Simulation summary

1. AbA CaC AbA CaC AbA stacking polytype of 5-layer MoSe$_2$, sites labeled bottom to top, uppercase for anions and lowercase for cations: r2SCAN+rVV10 interlayer distance between the facing atomic planes of layers 1 and 2 from the bottom 3.253 Å, interlayer distance between the facing atomic planes of layers 2 and 3 from the bottom 3.247 Å, interlayer distance between the facing atomic planes of layers 3 and 4 from the bottom 3.247 Å, interlayer distance between the facing atomic planes of layers 4 and 5 from the bottom 3.253 Å